Calculated properties

According to r2SCAN+rVV10, BiTaTeOx glass (Bi:Ta:Te = 40:12:48) (remark: a learned potential made the glass; this method failed its lab check; its conductivities tend to be low) has a thermal conductivity at 600 K from Allen-Feldman theory of 0.576 W/m-K. According to r2SCAN+rVV10, TaAlZrOx glass (Ta:Al:Zr = 39:37:24) (remark: a learned potential made the glass; this method failed its lab check; its conductivities tend to be low) has a thermal conductivity at 100 K from Allen-Feldman theory of 0.379 W/m-K, a thermal conductivity at 150 K from Allen-Feldman theory of 0.540 W/m-K, a thermal conductivity at 200 K from Allen-Feldman theory of 0.664 W/m-K, a thermal conductivity at 250 K from Allen-Feldman theory of 0.756 W/m-K, a thermal conductivity at 400 K from Allen-Feldman theory of 0.915 W/m-K and a thermal conductivity at 500 K from Allen-Feldman theory of 0.967 W/m-K. According to r2SCAN+rVV10, Al-Y-Si-O-N glass (cation ratio Al:Y:Si = 60:26:14, N/(N+O) = 0.32) (remark: a learned potential made the glass; this method failed its lab check; its conductivities tend to be low) has a thermal conductivity at 600 K from Allen-Feldman theory of 1.25 W/m-K. According to r2SCAN+rVV10, silicon aluminum boron oxide glass (Al/(Si+Al+B) = 0.1, B/(Si+Al+B) = 0.06) (remark: a learned potential made the glass; this method failed its lab check; its conductivities tend to be low) has a thermal conductivity at 100 K from Allen-Feldman theory of 0.480 W/m-K, a thermal conductivity at 150 K from Allen-Feldman theory of 0.665 W/m-K, a thermal conductivity at 200 K from Allen-Feldman theory of 0.794 W/m-K, a thermal conductivity at 250 K from Allen-Feldman theory of 0.887 W/m-K, a thermal conductivity at 400 K from Allen-Feldman theory of 1.05 W/m-K and a thermal conductivity at 500 K from Allen-Feldman theory of 1.11 W/m-K.